DFT results

Y₃Ni₁₃B₂ (space group No. 191)
functional: PBE
net magnetic moment: 0.06 μB/atom
measured: Y3Ni13B2 (phase not stated): saturation moment per atom 0.0139 μB (5 K, in 5 T, weak ferromagnetism)

Eu2Pt9Ga (space group Cmmm)
functional: PBE+U
net magnetic moment: 0.00 μB/atom

Bi₂CoAlO₆ (space group No. 25)
functional: r²SCAN+rVV10
remark: not the ground state
net magnetic moment: 0.40 μB/atom

CoFe (space group R-3m)
functional: PBE
net magnetic moment: 1.96 μB/atom
measured: CoFe (Pm-3m): saturation moment per atom 2.42 μB (ordered alloy)